formula & case & functional & remark & lattice constant [Å] & biaxial strain of the GaS layer [%] & biaxial strain of the PtSSe (Se-Pt-S from the bottom) layer [%] & magnitude of the electrostatic potential step across a lone PtSSe layer on this lattice [V] & change in the electrostatic potential step (vacuum above minus below) [mV] & switchable 2D polarization (half the magnitude of the change in the vertical dipole per area) [pC/m] \\
\hline
bilayer of PtSSe (Se-Pt-S from the bottom) on GaS sliding from AbbA BaC to AbbA CbA stacking & sites lettered from the bottom, anions in capitals, strained to a common lattice & r2SCAN+rVV10 & not checked against measurements & 3.591 & 0.40 & -0.44 & 0.737 & -57.9 & 0.256 \\